DFT results

ordered Hf<sub>0.5</sub>Ti<sub>0.5</sub>O<sub>2</sub> [I-4m2], (100) surface plane, 7.8 Å film | PBEsol+U | electron affinity 3.51 eV
ordered SnS<sub>1.5</sub>Se<sub>0.5</sub> [Pm], atomically thin sheet, 1 layer | vdW-DF-cx (remark: doubtful) | electron affinity 5.33 eV
GaAlPSb [P3m1], (11-20) surface plane, 16.4 Å film | PBEsol+D3(BJ) | electron affinity 4.19 eV
manganese pyrovanadate [C2/m], (010) surface plane, 4.3 Å film | DFT-LDA | electron affinity 4.57 eV [expt.: Mn2V2O7 (phase not stated): electron affinity 3.9 eV (intrinsically n-doped film, UPS and optical gap)]
CuPt-ordered GaP<sub>0.5</sub>As<sub>0.5</sub>, (11-20) surface plane, 7.8 Å film | DFT-LDA | electron affinity 4.18 eV
indium vanadium carbide (InVC<sub>2</sub>) [P6<sub>3</sub>mc], (10-10) surface plane, 5.9 Å film | DFT (PBEsol) | electron affinity 4.66 eV
ordered AlTe<sub>0.5</sub>Se<sub>0.5</sub>, Bi<sub>Se</sub> defect in a sheet, 1 in 12 | DFT (PBE) (remark: doubtful) | electron affinity 4.86 eV
ordered Ge<sub>0.5</sub>Si<sub>0.5</sub>O<sub>2</sub> [P2<sub>1</sub>], (001) surface plane, 7.0 Å film | DFT (PBEsol) | electron affinity 5.28 eV
cesium rubidium calcium arsenide (CsRb<sub>4</sub>Ca<sub>2</sub>As<sub>3</sub>) [I4/mmm], (100) surface plane, 10.9 Å film | r2SCAN meta-GGA | electron affinity 1.74 eV
Ca-Mg-Bi compound CaMg<sub>2</sub>Bi<sub>2</sub>, (11-20) slab, about 10 Å thick, with As for the outermost Bi | DFT-LDA | electron affinity 3.53 eV
AlN [F-43m], (110) surface, 9.3 Å film | DFT (PBE) | electron affinity 3.03 eV [expt.: AlN (wurtzite, P63mc): electron affinity 1.9 eV (298 K)]
Ge<sub>2</sub>Si [Pmn2<sub>1</sub>], (100) surface plane, 3.9 Å film, hydrogen-capped | rev-vdW-DF2 | electron affinity 2.91 eV
Al<sub>2</sub>SiO<sub>5</sub> [Cmcm], (001) surface plane, 9.1 Å film | DFT (PBEsol) | electron affinity 2.91 eV
aluminum yttrium oxide (AlYO<sub>3</sub>) [P3m1], (11-20) surface plane, 9.9 Å film | DFT (PBE) | electron affinity 2.50 eV
1T-tin diselenide [P-3m1], atomically thin sheet, 2 layers | DFT-LDA | electron affinity 5.45 eV [expt.: SnSe2 (P-3m1): electron affinity 5.18 eV (n-type)]
Bi2Sb2S3Te3 [C2/m], sheet, 2 layers | optB88-vdW | electron affinity 5.02 eV